NiO₂F₂ (P1̄), -2.4% uniaxial strain along [010]
functional: r2SCAN meta-GGA
calculated minimum vertical band gap: 1.057 eV